DFT results

According to LDA, Pb₂Zn₃S₄Se [R3m, No. 160] (remark: doubtful: the gap is so narrow that the bands may be inverted) has a hole effective mass (harmonic mean over directions) of 0.790 m_0.